First-principles data

transition-state theory with Eckart tunneling on PW6B95-D3(BJ)//ωB97X-D3(BJ) run on oxidative addition MoCl4(g) + Cl2(g) → MoCl6(g) (remark: the same calculation in ωB97M-V missed its lab check on rates; needs a change of spin, so may be far slower; may be far slower at low pressure; a path in another spin may be far faster) finished: log10 of the rate constant in cm³ molecule⁻¹ s⁻¹ (100 °C, triplet path, high-pressure limit) = -23.0, log10 of the rate constant in cm³ molecule⁻¹ s⁻¹ (200 °C, triplet path, high-pressure limit) = -20.9, log10 of the rate constant in cm³ molecule⁻¹ s⁻¹ (300 °C, triplet path, high-pressure limit) = -19.6, log10 of the rate constant in cm³ molecule⁻¹ s⁻¹ (400 °C, triplet path, high-pressure limit) = -18.6
transition-state theory with Eckart tunneling on CCSD(T)//ωB97X-D3(BJ) (ωB97X-V for some structures) run on protolytic elimination of HF from WH2(O)F2 + H2 to form WH3(O)F in the gas phase (remark: the same calculation in ωB97M-V missed its lab check on rates; its basis overbinds saddles with such heavy atoms, so the barrier is probably too low) finished: log10 of the rate constant in cm³ molecule⁻¹ s⁻¹ (100 °C, high-pressure limit) = -27.6, log10 of the rate constant in cm³ molecule⁻¹ s⁻¹ (200 °C, high-pressure limit) = -24.3, log10 of the rate constant in cm³ molecule⁻¹ s⁻¹ (300 °C, high-pressure limit) = -22.2, log10 of the rate constant in cm³ molecule⁻¹ s⁻¹ (400 °C, high-pressure limit) = -20.7
transition-state theory with Eckart tunneling on PBE0-D3(BJ)//ωB97X-D3(BJ) run on the gas-phase ligand exchange Sb(N(CH3)2)3 + AlH3 → SbH(N(CH3)2)2 + AlH2(N(CH3)2) (remark: not checked against measurements; in ωB97M-V at 300 °C it's limited by collisions, so only an upper bound; overstated, as the saddle lies below the reactants; the pair may be trapped as a complex) finished: log10 of the rate constant in cm³ molecule⁻¹ s⁻¹ (100 °C, high-pressure limit) = -9.4, log10 of the rate constant in cm³ molecule⁻¹ s⁻¹ (200 °C, high-pressure limit) = -9.3, log10 of the rate constant in cm³ molecule⁻¹ s⁻¹ (300 °C, high-pressure limit) = -9.3, log10 of the rate constant in cm³ molecule⁻¹ s⁻¹ (400 °C, high-pressure limit) = -9.2
transition-state theory with Eckart tunneling on PBE0-D3(BJ)//ωB97X-D3(BJ) run on the gas-phase protolysis Co(CH2CHCH2)(CO)3 + HI → CoI(CO)3 + CH3CHCH2 (remark: the same calculation in ωB97M-V missed its lab check on rates; needs a change of spin, so may be far slower; a path in another spin may be far faster) finished: log10 of the rate constant in cm³ molecule⁻¹ s⁻¹ (100 °C, singlet path, high-pressure limit) = -22.2, log10 of the rate constant in cm³ molecule⁻¹ s⁻¹ (200 °C, singlet path, high-pressure limit) = -20.3, log10 of the rate constant in cm³ molecule⁻¹ s⁻¹ (300 °C, singlet path, high-pressure limit) = -19.1, log10 of the rate constant in cm³ molecule⁻¹ s⁻¹ (400 °C, singlet path, high-pressure limit) = -18.2
transition-state theory with Eckart tunneling on PW6B95-D3(BJ)//ωB97X-D3(BJ) run on the gas-phase abstraction Cu(iPr-amd) + NH2 → Cu(CH3CH(CH3)NC(CH3)NC(CH3)CH3) + NH3, iPr-amd: N,N'-diisopropylacetamidinate (remark: not checked against measurements; in ωB97M-V at 300 °C it's limited by collisions, so only an upper bound; overstated, as the saddle lies below the reactants) finished: log10 of the rate constant in cm³ molecule⁻¹ s⁻¹ (100 °C, high-pressure limit) = -9.2, log10 of the rate constant in cm³ molecule⁻¹ s⁻¹ (200 °C, high-pressure limit) = -9.2, log10 of the rate constant in cm³ molecule⁻¹ s⁻¹ (300 °C, high-pressure limit) = -9.1, log10 of the rate constant in cm³ molecule⁻¹ s⁻¹ (400 °C, high-pressure limit) = -9.1
transition-state theory with Eckart tunneling on PBE0-D3(BJ)//ωB97X-D3(BJ) run on vapor-phase conversion of In(CH3)3 to In(CH3C(O)O)(CH3)2 by protonolysis with CH3C(O)OH (byproduct CH4) (remark: the same calculation in ωB97M-V missed its lab check on rates; overstated, as the saddle lies below the reactants) finished: log10 of the rate constant in cm³ molecule⁻¹ s⁻¹ (100 °C, high-pressure limit) = -10.9, log10 of the rate constant in cm³ molecule⁻¹ s⁻¹ (200 °C, high-pressure limit) = -11.8, log10 of the rate constant in cm³ molecule⁻¹ s⁻¹ (300 °C, high-pressure limit) = -12.3, log10 of the rate constant in cm³ molecule⁻¹ s⁻¹ (400 °C, high-pressure limit) = -12.7
transition-state theory with Eckart tunneling on PW6B95-D3(BJ)//ωB97X-D3(BJ) run on gas-phase ligand exchange between SiH2I2 and Ga(CH3)3 to form SiHI2CH3 and GaH(CH3)2 (remark: not checked against measurements) finished: log10 of the rate constant in cm³ molecule⁻¹ s⁻¹ (100 °C, high-pressure limit) = -26.6, log10 of the rate constant in cm³ molecule⁻¹ s⁻¹ (200 °C, high-pressure limit) = -24.2, log10 of the rate constant in cm³ molecule⁻¹ s⁻¹ (300 °C, high-pressure limit) = -22.7, log10 of the rate constant in cm³ molecule⁻¹ s⁻¹ (400 °C, high-pressure limit) = -21.6
transition-state theory with Eckart tunneling on PW6B95-D3(BJ)//ωB97X-D3(BJ) run on the gas-phase silylation Rh(EtCp)(cod) + SiH4 → Rh(SiH3)(cod) + EtCpH, EtCpH: 1-ethylcyclopentadiene, cod: 1,5-cyclooctadiene (remark: not checked against measurements; part of the path wasn't followed, so the barrier may be higher; a lower saddle may exist) finished: log10 of the rate constant in cm³ molecule⁻¹ s⁻¹ (100 °C, high-pressure limit) = -32.5, log10 of the rate constant in cm³ molecule⁻¹ s⁻¹ (200 °C, high-pressure limit) = -28.3, log10 of the rate constant in cm³ molecule⁻¹ s⁻¹ (300 °C, high-pressure limit) = -25.6, log10 of the rate constant in cm³ molecule⁻¹ s⁻¹ (400 °C, high-pressure limit) = -23.7
transition-state theory with Eckart tunneling on r2SCAN-D4//ωB97X-D3(BJ) run on protolytic elimination of CH4 from Ta(CH3)2Cl2F + HF to form Ta(CH3)Cl2F2 in the gas phase (remark: the same calculation in ωB97M-V missed its lab check on rates) finished: log10 of the rate constant in cm³ molecule⁻¹ s⁻¹ (100 °C, high-pressure limit) = -13.5, log10 of the rate constant in cm³ molecule⁻¹ s⁻¹ (200 °C, high-pressure limit) = -13.5, log10 of the rate constant in cm³ molecule⁻¹ s⁻¹ (300 °C, high-pressure limit) = -13.4, log10 of the rate constant in cm³ molecule⁻¹ s⁻¹ (400 °C, high-pressure limit) = -13.4
transition-state theory with Eckart tunneling on r2SCAN-D4//ωB97X-D3(BJ) run on the gas-phase protolysis Ru(NH2)Cl3 + NH3 → Ru(NH2)2Cl2 + HCl (remark: the same calculation in ωB97M-V missed its lab check on rates; the pair may be trapped as a complex) finished: log10 of the rate constant in cm³ molecule⁻¹ s⁻¹ (100 °C, high-pressure limit) = -14.3, log10 of the rate constant in cm³ molecule⁻¹ s⁻¹ (200 °C, high-pressure limit) = -14.2, log10 of the rate constant in cm³ molecule⁻¹ s⁻¹ (300 °C, high-pressure limit) = -14.1, log10 of the rate constant in cm³ molecule⁻¹ s⁻¹ (400 °C, high-pressure limit) = -14.0
transition-state theory with Eckart tunneling on PBE0-D3(BJ)//ωB97X-D3(BJ) run on Ir(EtCp)(CO)2 + CH3 → Ir(cyclo[C(CHCH3)CHCHCHCH])(CO)2 + CH4 in the gas phase (remark: not checked against measurements) finished: log10 of the rate constant in cm³ molecule⁻¹ s⁻¹ (100 °C, high-pressure limit) = -15.9, log10 of the rate constant in cm³ molecule⁻¹ s⁻¹ (200 °C, high-pressure limit) = -15.5, log10 of the rate constant in cm³ molecule⁻¹ s⁻¹ (300 °C, high-pressure limit) = -15.1, log10 of the rate constant in cm³ molecule⁻¹ s⁻¹ (400 °C, high-pressure limit) = -14.7
transition-state theory with Eckart tunneling on ωB97M-V//ωB97X-D3(BJ) run on the gas-phase protolysis SiBr3F + HF → SiBr2F2 + HBr (remark: this method missed its lab check on rates) finished: log10 of the rate constant in cm³ molecule⁻¹ s⁻¹ (100 °C, high-pressure limit) = -28.5, log10 of the rate constant in cm³ molecule⁻¹ s⁻¹ (200 °C, high-pressure limit) = -25.2, log10 of the rate constant in cm³ molecule⁻¹ s⁻¹ (300 °C, high-pressure limit) = -23.1, log10 of the rate constant in cm³ molecule⁻¹ s⁻¹ (400 °C, high-pressure limit) = -21.6
transition-state theory with Eckart tunneling on r2SCAN-D4//ωB97X-D3(BJ) run on gas-phase protolysis Rh(CH2CHCHCH2)Cp + HI → Rh(CH2CHCHCH2)I + CpH (remark: the same calculation in ωB97M-V missed its lab check on rates) finished: log10 of the rate constant in cm³ molecule⁻¹ s⁻¹ (100 °C, high-pressure limit) = -20.9, log10 of the rate constant in cm³ molecule⁻¹ s⁻¹ (200 °C, high-pressure limit) = -19.4, log10 of the rate constant in cm³ molecule⁻¹ s⁻¹ (300 °C, high-pressure limit) = -18.5, log10 of the rate constant in cm³ molecule⁻¹ s⁻¹ (400 °C, high-pressure limit) = -17.8
transition-state theory with Eckart tunneling on PBE0-D3(BJ)//ωB97X-D3(BJ) run on protolytic elimination of HF from RuOClF3 + HCl to form RuOCl2F2 in the gas phase (remark: the same calculation in ωB97M-V missed its lab check on rates) finished: log10 of the rate constant in cm³ molecule⁻¹ s⁻¹ (100 °C, high-pressure limit) = -18.2, log10 of the rate constant in cm³ molecule⁻¹ s⁻¹ (200 °C, high-pressure limit) = -17.2, log10 of the rate constant in cm³ molecule⁻¹ s⁻¹ (300 °C, high-pressure limit) = -16.6, log10 of the rate constant in cm³ molecule⁻¹ s⁻¹ (400 °C, high-pressure limit) = -16.1
transition-state theory with Eckart tunneling on ωB97M-V//ωB97X-D3(BJ) run on gas-phase silyl-transfer reaction Ta((CH3)3CN)(N(CH3)2)3 + SiH2Cl2 ⟶ Ta((CH3)3CN)(N(CH3)2)2(SiHCl2) + HN(CH3)2 (remark: not checked against measurements) finished: log10 of the rate constant in cm³ molecule⁻¹ s⁻¹ (100 °C, high-pressure limit) = -27.8, log10 of the rate constant in cm³ molecule⁻¹ s⁻¹ (200 °C, high-pressure limit) = -25.2, log10 of the rate constant in cm³ molecule⁻¹ s⁻¹ (300 °C, high-pressure limit) = -23.5, log10 of the rate constant in cm³ molecule⁻¹ s⁻¹ (400 °C, high-pressure limit) = -22.2
transition-state theory with Eckart tunneling on PW6B95-D3(BJ)//ωB97X-D3(BJ) run on the gas-phase silylation Mo((CH3)3CN)2Cl2 + SiH4 → Mo((CH3)3CN)2(SiH3)Cl + HCl (remark: not checked against measurements) finished: log10 of the rate constant in cm³ molecule⁻¹ s⁻¹ (100 °C, high-pressure limit) = -31.5, log10 of the rate constant in cm³ molecule⁻¹ s⁻¹ (200 °C, high-pressure limit) = -27.7, log10 of the rate constant in cm³ molecule⁻¹ s⁻¹ (300 °C, high-pressure limit) = -25.1, log10 of the rate constant in cm³ molecule⁻¹ s⁻¹ (400 °C, high-pressure limit) = -23.3
transition-state theory with Eckart tunneling on r2SCAN-D4//ωB97X-D3(BJ) run on addition channel of the gas-phase RuOF4 + HBr reaction leading to Ru(OH)BrF4 (remark: not checked against measurements; spin-contaminated; part of the path wasn't followed, so the barrier may be higher; needs a change of spin, so may be far slower; another path, which needs no crossing of spins, may set the rate; a far lower saddle may exist; may be far slower at low pressure) finished: log10 of the rate constant in cm³ molecule⁻¹ s⁻¹ (100 °C, triplet path, high-pressure limit) = -22.3, log10 of the rate constant in cm³ molecule⁻¹ s⁻¹ (200 °C, triplet path, high-pressure limit) = -20.2, log10 of the rate constant in cm³ molecule⁻¹ s⁻¹ (300 °C, triplet path, high-pressure limit) = -18.7, log10 of the rate constant in cm³ molecule⁻¹ s⁻¹ (400 °C, triplet path, high-pressure limit) = -17.6
transition-state theory with Eckart tunneling on PW6B95-D3(BJ)//ωB97X-D3(BJ) run on the gas-phase abstraction Rh(MeCp)(chd) + NH2 → Rh(cyclo[CH2CHCHCHCHCH])(MeCp) + NH3, chd: 1,3-cyclohexadiene (remark: not checked against measurements; overstated, as the saddle lies below the reactants) finished: log10 of the rate constant in cm³ molecule⁻¹ s⁻¹ (100 °C, high-pressure limit) = -13.9, log10 of the rate constant in cm³ molecule⁻¹ s⁻¹ (200 °C, high-pressure limit) = -13.7, log10 of the rate constant in cm³ molecule⁻¹ s⁻¹ (300 °C, high-pressure limit) = -13.6, log10 of the rate constant in cm³ molecule⁻¹ s⁻¹ (400 °C, high-pressure limit) = -13.5
transition-state theory with Eckart tunneling on PBE0-D3(BJ)//ωB97X-D3(BJ) run on gas-phase ligand exchange Pt(acac)2 + AlI3 → Pt(acac)I + Al(acac)I2, acac: acetylacetonate (remark: not checked against measurements; a far lower saddle may exist; overstated, as the saddle lies below the reactants; the pair may be trapped as a complex; another path may be far faster) finished: log10 of the rate constant in cm³ molecule⁻¹ s⁻¹ (100 °C, high-pressure limit) = -16.4, log10 of the rate constant in cm³ molecule⁻¹ s⁻¹ (200 °C, high-pressure limit) = -16.4, log10 of the rate constant in cm³ molecule⁻¹ s⁻¹ (300 °C, high-pressure limit) = -16.4, log10 of the rate constant in cm³ molecule⁻¹ s⁻¹ (400 °C, high-pressure limit) = -16.3
transition-state theory with Eckart tunneling on PW6B95-D3(BJ)//ωB97X-D3(BJ) run on the gas-phase abstraction Sb(N(CH3)2)3 + H → Sb(CH3NCH2)(N(CH3)2)2 + H2 finished: log10 of the rate constant in cm³ molecule⁻¹ s⁻¹ (100 °C, high-pressure limit) = -10.7, log10 of the rate constant in cm³ molecule⁻¹ s⁻¹ (200 °C, high-pressure limit) = -10.7, log10 of the rate constant in cm³ molecule⁻¹ s⁻¹ (300 °C, high-pressure limit) = -10.6, log10 of the rate constant in cm³ molecule⁻¹ s⁻¹ (400 °C, high-pressure limit) = -10.5
transition-state theory with Eckart tunneling on PW6B95-D3(BJ)//ωB97X-D3(BJ) run on gas-phase insertion Ti(N(CH3)2)2Cl2 + SiCl2 → Ti(N(CH3)2)2(SiCl3)Cl (remark: the same calculation in ωB97M-V missed its lab check on rates; overstated, as the saddle lies below the reactants; may be far slower at low pressure) finished: log10 of the rate constant in cm³ molecule⁻¹ s⁻¹ (100 °C, high-pressure limit) = -10.1, log10 of the rate constant in cm³ molecule⁻¹ s⁻¹ (200 °C, high-pressure limit) = -11.2, log10 of the rate constant in cm³ molecule⁻¹ s⁻¹ (300 °C, high-pressure limit) = -12.0, log10 of the rate constant in cm³ molecule⁻¹ s⁻¹ (400 °C, high-pressure limit) = -12.5
transition-state theory with Eckart tunneling on PBE0-D3(BJ)//ωB97X-D3(BJ) run on the gas-phase silylation HfI4 + Si2Cl6 → Hf(SiCl3)I3 + SiCl3I (remark: not checked against measurements) finished: log10 of the rate constant in cm³ molecule⁻¹ s⁻¹ (100 °C, high-pressure limit) = -40.4, log10 of the rate constant in cm³ molecule⁻¹ s⁻¹ (200 °C, high-pressure limit) = -35.2, log10 of the rate constant in cm³ molecule⁻¹ s⁻¹ (300 °C, high-pressure limit) = -31.8, log10 of the rate constant in cm³ molecule⁻¹ s⁻¹ (400 °C, high-pressure limit) = -29.3
transition-state theory with Eckart tunneling on CCSD(T)//ωB97X-D3(BJ) run on the gas-phase protolysis Ta(CH3)3ClF + HF → Ta(CH3)3F2 + HCl (remark: the same calculation in ωB97M-V missed its lab check on rates; its basis overbinds saddles with such heavy atoms, so the barrier is probably too low) finished: log10 of the rate constant in cm³ molecule⁻¹ s⁻¹ (100 °C, high-pressure limit) = -17.7, log10 of the rate constant in cm³ molecule⁻¹ s⁻¹ (200 °C, high-pressure limit) = -16.8, log10 of the rate constant in cm³ molecule⁻¹ s⁻¹ (300 °C, high-pressure limit) = -16.2, log10 of the rate constant in cm³ molecule⁻¹ s⁻¹ (400 °C, high-pressure limit) = -15.7
transition-state theory with Eckart tunneling on PW6B95-D3(BJ)//ωB97X-D3(BJ) (ωB97X-V for some structures) run on the gas-phase ligand exchange RuOF4 + Al(C2H5)3 → RuO(C2H5)F3 + Al(C2H5)2F (remark: not checked against measurements; overstated, as the saddle lies below the reactants) finished: log10 of the rate constant in cm³ molecule⁻¹ s⁻¹ (100 °C, high-pressure limit) = -9.6, log10 of the rate constant in cm³ molecule⁻¹ s⁻¹ (200 °C, high-pressure limit) = -9.7, log10 of the rate constant in cm³ molecule⁻¹ s⁻¹ (300 °C, high-pressure limit) = -10.3, log10 of the rate constant in cm³ molecule⁻¹ s⁻¹ (400 °C, high-pressure limit) = -11.0
transition-state theory with Eckart tunneling on PW6B95-D3(BJ)//ωB97X-D3(BJ) run on the gas-phase ligand exchange AlF3 + Si(CH3)3(N(CH3)2) → Al(N(CH3)2)F2 + SiF(CH3)3 (remark: not checked against measurements; overstated, as the saddle lies below the reactants; the pair may be trapped as a complex) finished: log10 of the rate constant in cm³ molecule⁻¹ s⁻¹ (100 °C, high-pressure limit) = -9.6, log10 of the rate constant in cm³ molecule⁻¹ s⁻¹ (200 °C, high-pressure limit) = -10.3, log10 of the rate constant in cm³ molecule⁻¹ s⁻¹ (300 °C, high-pressure limit) = -11.2, log10 of the rate constant in cm³ molecule⁻¹ s⁻¹ (400 °C, high-pressure limit) = -11.8
transition-state theory with Eckart tunneling on r2SCAN-D4//ωB97X-D3(BJ) run on the gas-phase ligand exchange Rh(Me-amd)(CO)2 + Al(CH3)3 → Rh(CH3)(CO)2 + Al(Me-amd)(CH3)2, Me-amd: N,N'-dimethylacetamidinate (remark: not checked against measurements; one step's saddle wasn't found in DFT; overstated, as the saddle lies below the reactants; the pair may be trapped as a complex) finished: log10 of the rate constant in cm³ molecule⁻¹ s⁻¹ (100 °C, high-pressure limit) = -9.9, log10 of the rate constant in cm³ molecule⁻¹ s⁻¹ (200 °C, high-pressure limit) = -10.9, log10 of the rate constant in cm³ molecule⁻¹ s⁻¹ (300 °C, high-pressure limit) = -11.7, log10 of the rate constant in cm³ molecule⁻¹ s⁻¹ (400 °C, high-pressure limit) = -12.2
transition-state theory with Eckart tunneling on r2SCAN-D4//ωB97X-D3(BJ) run on the gas-phase reaction Mo(N(CH3)2)4 + cyclo[OSiH2OSiH2] → Mo(OSiH2OSiH2N(CH3)2)(N(CH3)2)3, second reactant: a molecular model of a siloxane ring of two Si; surface modeled: silica (remark: not checked against measurements; part of the path wasn't followed, so the barrier may be higher; overstated, as the saddle lies below the reactants) finished: log10 of the rate constant in cm³ molecule⁻¹ s⁻¹ (100 °C, high-pressure limit) = -9.6, log10 of the rate constant in cm³ molecule⁻¹ s⁻¹ (200 °C, high-pressure limit) = -10.1, log10 of the rate constant in cm³ molecule⁻¹ s⁻¹ (300 °C, high-pressure limit) = -11.0, log10 of the rate constant in cm³ molecule⁻¹ s⁻¹ (400 °C, high-pressure limit) = -11.6
transition-state theory with Eckart tunneling on r2SCAN-D4//ωB97X-D3(BJ) run on gas-phase ligand exchange between Pt(CH2CHCH2)2 and GeH4 to form PtH(CH2CHCH2) and GeH3CH2CHCH2 (remark: not checked against measurements) finished: log10 of the rate constant in cm³ molecule⁻¹ s⁻¹ (100 °C, high-pressure limit) = -23.8, log10 of the rate constant in cm³ molecule⁻¹ s⁻¹ (200 °C, high-pressure limit) = -21.5, log10 of the rate constant in cm³ molecule⁻¹ s⁻¹ (300 °C, high-pressure limit) = -20.1, log10 of the rate constant in cm³ molecule⁻¹ s⁻¹ (400 °C, high-pressure limit) = -19.0
transition-state theory with Eckart tunneling on PBE0-D3(BJ)//ωB97X-D3(BJ) run on gas-phase ligand exchange between GeH4 and SiCl4 to form GeH3Cl and SiHCl3 (remark: not checked against measurements) finished: log10 of the rate constant in cm³ molecule⁻¹ s⁻¹ (100 °C, high-pressure limit) = -39.0, log10 of the rate constant in cm³ molecule⁻¹ s⁻¹ (200 °C, high-pressure limit) = -33.5, log10 of the rate constant in cm³ molecule⁻¹ s⁻¹ (300 °C, high-pressure limit) = -29.9, log10 of the rate constant in cm³ molecule⁻¹ s⁻¹ (400 °C, high-pressure limit) = -27.3
transition-state theory with Eckart tunneling on PBE0-D3(BJ)//ωB97X-D3(BJ) run on formation of PtO(PF3)3 and N2 from Pt(PF3)3 and N2O by gas-phase O-atom transfer (remark: the same calculation in ωB97M-V missed its lab check on rates; needs a change of spin, so may be far slower; a path in another spin may be far faster; strong spin-orbit coupling is left out; a far lower saddle may exist) finished: log10 of the rate constant in cm³ molecule⁻¹ s⁻¹ (100 °C, triplet path, high-pressure limit) = -48.9, log10 of the rate constant in cm³ molecule⁻¹ s⁻¹ (200 °C, triplet path, high-pressure limit) = -41.3, log10 of the rate constant in cm³ molecule⁻¹ s⁻¹ (300 °C, triplet path, high-pressure limit) = -36.3, log10 of the rate constant in cm³ molecule⁻¹ s⁻¹ (400 °C, triplet path, high-pressure limit) = -32.7
transition-state theory with Eckart tunneling on PBE0-D3(BJ)//ωB97X-D3(BJ) run on gas-phase protolysis Ru(CH3)Cp(CO)2 + HCOOH → Ru(HCOO)Cp(CO)2 + CH4 (remark: the same calculation in ωB97M-V missed its lab check on rates; one step's saddle wasn't found in DFT) finished: log10 of the rate constant in cm³ molecule⁻¹ s⁻¹ (100 °C, high-pressure limit) = -29.5, log10 of the rate constant in cm³ molecule⁻¹ s⁻¹ (200 °C, high-pressure limit) = -26.4, log10 of the rate constant in cm³ molecule⁻¹ s⁻¹ (300 °C, high-pressure limit) = -24.3, log10 of the rate constant in cm³ molecule⁻¹ s⁻¹ (400 °C, high-pressure limit) = -22.8
transition-state theory with Eckart tunneling on PBE0-D3(BJ)//ωB97X-D3(BJ) run on oxidative addition Pt(CH3)2(CO)2(g) + H2O(g) → PtH(CH3)2(OH)(CO)2(g) (remark: the same calculation in ωB97M-V missed its lab check on rates; may be far slower at low pressure) finished: log10 of the rate constant in cm³ molecule⁻¹ s⁻¹ (100 °C, high-pressure limit) = -52.6, log10 of the rate constant in cm³ molecule⁻¹ s⁻¹ (200 °C, high-pressure limit) = -44.5, log10 of the rate constant in cm³ molecule⁻¹ s⁻¹ (300 °C, high-pressure limit) = -39.0, log10 of the rate constant in cm³ molecule⁻¹ s⁻¹ (400 °C, high-pressure limit) = -35.2